DFT results

We ran DFT (PBEsol) on monoclinic Zn8CdSe9 in Cm, No. 8 (mid pair) and found that its interaction energy of the pair (negative for attraction) is -0.051 eV.

When Zr2TiCo6P6 in Fmmm is calculated with DFT (r2SCAN), the density is 6.862 g/cm³, the mean distance to the nearest neighbour is 2.308 Å, the lattice constant a is 5.195 Å, the lattice constant b is 9.206 Å, the lattice constant c is 15.58 Å and the mean distance from Zr to its 16 nearest neighbours is 2.891 Å.

We ran BEEF-vdW on monoclinic Ni6AuZn5 (0 0 1) in P2/m, No. 10 (12.5 Å thick film) (remark: doubtful: the cells may differ in a second way, such as a distortion that only some of them made, so their differences needn't come from the stated change) and found that its work function is 4.81 eV.

We ran DFT (r2SCAN) on a neutral Co vacancy (next to 10 Co and 2 V) in VCo7 in Fm-3m (32-atom cell, Co-rich) (remark: doubtful) and found that its formation energy is 1.76 eV.

When titanium incorporated on the calcium sublattice in tetragonal CaPd6Bi in P4/mmm, No. 123 (1 of 4 replaced) is calculated with optB88-vdW, the density of states within about 0.4 eV of the Fermi level is 0.485 states/eV per atom.

When a neutral Ga-on-As antisite (site 3 of 3) in Ga6PAs5 in P-4m2 (24-atom cell, from the pure elements) is calculated with r2SCAN-L (remark: doubtful: it includes the strain energy of another functional's geometry), the formation energy is 2.09 eV.

We ran SG4 on monoclinic Sn4Si3C in Cm, No. 8 and found that its computed band gap is 0.00 eV.

When trigonal CsYMnBr6 (11-20) in P312, No. 149 (3.5 Å thick film) is calculated with hybrid DFT (HSE06), the surface energy is 0.13 J/m².

When cadmium incorporated on the manganese sublattice in tetragonal MnN (1 of 16 replaced) is calculated with DFT (PBEsol), the substitution energy is 3.40 eV.

When cubic Zr3TaN in Pm-3m, No. 221 is calculated with hybrid DFT (HSE06), the volume is 18.0 Å³ per atom.

When a neutral vacant vanadium site (site 1 of 2) in hexagonal V4C2PS in P-6m2, No. 187 (32 atoms per supercell) is calculated with HSEsol, the density of states within about 0.4 eV of the Fermi level is 0.359 states/eV per atom.

We ran DFT (LDA) on rhombohedral MoSiC2 in R3m, No. 160 (remark: doubtful: it includes the strain energy of another functional's geometry) and found that its formation energy is 0.30 eV per atom.

When cubic Nb3Te in Pm-3n, No. 223 is calculated with DFT (r2SCAN), the bulk modulus is 176 GPa.

We ran PET-MAD-S 1.6 (machine-learned potential) on monoclinic Pd8BiP3 in Cm, No. 8 and found that its shear modulus (Hill average) is 19.45 GPa, its Young's modulus (Hill average) is 55.07 GPa, its highest zone-centre vibration of the computed cell is 360.1 cm⁻¹, its Poisson's ratio (Hill average) is 0.416, its longitudinal speed of sound in a polycrystal is 3.684 km/s and its transverse speed of sound in a polycrystal is 1.400 km/s.

We ran MACE-MPA-0 (machine-learned potential) on cubic PdCuAl2 (1 1 0) in Fm-3m, No. 225 (6.4 Å thick film) and found that its surface energy is 1.05 J/m².

We ran PET-OMat-S (machine-learned potential) on tetragonal CaPbMo2O8 in I-4, No. 82 and found that its bulk modulus is 69 GPa.